LAK on r2SCAN geometries run on low-density amorphous structure of InGaZnO₄ at 5.24 grams per cubic centimetre, O atom (neighbours Zn at 1.97 Å (which has 4 O), Zn at 1.98 Å (4 O), In at 2.15 Å (5 O), In at 2.22 Å (6 O); 2.53 Å from the defect) at an O vacancy (charge +1; the missing O was bonded to 2 In and 1 Zn; nearest metals In at 2.0 Å, In at 2.0 Å, Zn at 2.2 Å, Zn at 3.1 Å and Ga at 3.1 Å) (remark: a learned potential made the glass; this form is never the stable one in HSE06) finished: atomic s spin population ρ_s in the PAW sphere = 0.007 electrons, p component of the local spin magnetization in the PAW sphere = 0.060 electrons